Calculated properties

| Crystal | Symmetry | Case | Method | Result |
|---|---|---|---|---|
| Ta3MoS8 | - | atomically thin sheet | PBEsol | mean distance to the nearest neighbour 2.432 Å; height between the outermost atoms 3.133 Å; lattice constant a 6.537 Å; mean distance from Mo to its 6 nearest neighbours 2.421 Å; mean distance from Ta to its 6 nearest neighbours 2.449 Å |
| GeSiC2 | R3m | (11-20) surface, 4.7 Å film | PBEsol | mean distance to the nearest neighbour 1.669 Å; distance between the film's outermost nuclei 3.844 Å; shortest distance between two atoms 1.342 Å |
| rock-salt PbTe | Fm-3m | (110) face, slab thickness = 18.2 Å | PBEsol | mean distance to the nearest neighbour 3.078 Å; distance between the film's outermost nuclei 16.16 Å; shortest distance between two atoms 3.039 Å |
| trigonal ordered CdSe0.5Te0.5 | P3m1 | (11-20) face, slab thickness = 8.9 Å | PBEsol | mean distance to the nearest neighbour 2.636 Å; distance between the film's outermost nuclei 7.446 Å; shortest distance between two atoms 2.565 Å |
| rutile HfO2 | P42/mnm | (001) surface, 4.8 Å film | PBEsol | mean distance to the nearest neighbour 1.996 Å; distance between the film's outermost nuclei 3.088 Å; shortest distance between two atoms 1.977 Å |
| orthorhombic ThRu2B2 | Fddd | (001) face, slab thickness = 10.0 Å | r2SCAN | mean distance to the nearest neighbour 2.196 Å; distance between the film's outermost nuclei 9.395 Å; shortest distance between two atoms 1.967 Å |
| layered LiCoO2 | R-3m | (11-20) surface, 7.1 Å film | PBE | mean distance to the nearest neighbour 1.917 Å; distance between the film's outermost nuclei 5.543 Å; shortest distance between two atoms 1.866 Å |
| orthorhombic ZrNb2CN2 | Immm | (010) face, slab thickness = 6.7 Å | r2SCAN | mean distance to the nearest neighbour 2.167 Å; distance between the film's outermost nuclei 4.757 Å; shortest distance between two atoms 2.057 Å |
| orthorhombic Nb2O5 | Pmmn | (010) face, slab thickness = 13.0 Å | r2SCAN | mean distance to the nearest neighbour 1.860 Å; distance between the film's outermost nuclei 11.02 Å; shortest distance between two atoms 1.780 Å |
| hexagonal ZrMoN2 | P-6m2 | (11-20) face, slab thickness = 8.8 Å | PBEsol | mean distance to the nearest neighbour 2.105 Å; distance between the film's outermost nuclei 7.578 Å; shortest distance between two atoms 1.985 Å |
| potarite (PdHg) | P4/mmm | (110) surface, 10.6 Å film | LDA | mean distance to the nearest neighbour 2.766 Å; distance between the film's outermost nuclei 8.742 Å; shortest distance between two atoms 2.699 Å |
| L10 AuCu | P4/mmm | (110) surface, 10.0 Å film | PBEsol | mean distance to the nearest neighbour 2.637 Å; distance between the film's outermost nuclei 8.017 Å; shortest distance between two atoms 2.618 Å |